Compound & Case & Theory & Remark & Energy of the final state relative to the neutral passivated site alone and a hole at the valence edge of 4H-SiC [eV] \\
\hline
carbon dangling bond with three silicon back bonds near the interface between SiO$_2$ and the polar surfaces of 4H-SiC & 0.8 Å into the 4H-SiC from interface 2, the C face, (000-1), of 4H-SiC against SiO2, total charge +1, reaction: C-F → bare C + F in a nearby bond & HSE06 hybrid DFT & one path at one site in one model; not checked against measurements & 3.20 \\